{"formula": "an O vacancy near the interface of amorphous SiO2 on amorphous InGaZnO4 (model 2)", "case": "6.6 Å into the amorphous InGaZnO4 from interface 1", "xc": "HISS", "remark": "one site in one model; a metastable level in HSE06; the same calculation in HSE06 missed its lab check", "transition level above valence band of amorphous InGaZnO4 (+1/0) [eV]": 2.46}
{"formula": "a-Al2O3/a-InGaZnO4 interface with a nearby oxygen vacancy", "case": "5.1 Å from interface 2 on the amorphous Al2O3 side", "xc": "TASK", "remark": "one site in one model; one charge is only metastable; the same calculation in HSE06 missed its lab check", "transition level above valence band of amorphous InGaZnO4 (+1/0) [eV]": 2.49}
{"formula": "an O vacancy near the interface of amorphous HfO2 on amorphous InGaZnO4", "case": "6.5 Å into the amorphous InGaZnO4 from interface 2, at a site bonded to 1 Ga + 1 In + 1 Zn", "xc": "r2SCAN meta-GGA", "remark": "one site in one model; the glass itself may hold the carrier; a nearby site is lower; a lower state of another sort isn't counted; a lower structure may be missing; the same calculation in HSE06 missed its lab check", "transition level above valence band of amorphous InGaZnO4 (+2/0) [eV]": 1.20}